Formula & Space group & System & Functional & Remark & Ionization energy [eV] \\
\hline
HfSn$_{2}$S$_{6}$ & P-31m, #162 & free-standing 2D crystal, 3 layers & HISS & - & 7.87 \\
ZrSnSSe$_{3}$ & Pmn2$_{1}$, #31 & free-standing 2D crystal, 2 layers & HSE06+D3(BJ) & doubtful: this k-mesh is coarse for a metal & 6.43 \\
Fr$_{2}$HgF$_{2}$Cl$_{2}$ & I4/mmm, #139 & (100)-oriented surface, 9.9 Å film & r²SCAN & - & 5.68 \\
CdSbO$_{2}$Cl & P2$_{1}$/m, #11 & (110)-oriented surface, 6.6 Å film & r²SCAN & - & 6.66 \\
Sn5S6 & C2/m & (010) surface, 16.9 Å film & r2SCAN+rVV10 & - & 5.01 \\
LiBaBi & P4/nmm, #129 & (100)-oriented surface, 14.9 Å film & LDA & - & 2.99 \\
tetragonal scheelite bismuth vanadate & I4$_{1}$/a, #88 & (101)-oriented surface, 14.0 Å film & r2SCAN+D3(BJ)-ATM & - & 6.24 \\
In$_{3}$Al$_{2}$P$_{2}$As$_{3}$ & Imm2, #44 & (100)-oriented surface, 6.2 Å film & r²SCAN & - & 5.32 \\
MgCdZn$_{3}$Te$_{5}$ & Imm2, #44 & (100)-oriented surface, 4.4 Å film & r²SCAN & - & 5.59 \\
Cu$_{2}$HgGeS$_{2}$Te$_{2}$ & Fmm2, #42 & (110)-oriented surface, 8.7 Å film & HSE06 & doubtful: the cells may differ in a second way, such as a distortion that only some of them made, so their differences needn't come from the stated change & 5.07 \\
BaGeOsO$_{6}$ & P312, #149 & (11-20)-oriented surface, 7.7 Å film & vdW-DF3-opt1 & - & 5.69 \\
Cu$_{2}$GeS$_{2}$Se & Imm2, #44 & (010)-oriented surface, 16.8 Å film & HISS & - & 5.55 \\
Sr2Sn3O8 & C2/m & (110) surface, 16.7 Å film & r²SCAN & - & 5.65 \\
Li4ZnN2 & R-3m & (11-20) surface, 5.4 Å film & r²SCAN & - & 3.94 \\
GaSF & P3m1, #156 & free-standing 2D crystal, 1 layer & r²SCAN & doubtful & 7.35 \\
PtPd$_{2}$Te$_{3}$Se$_{3}$ & - & free-standing 2D crystal & r²SCAN & doubtful & 4.87 \\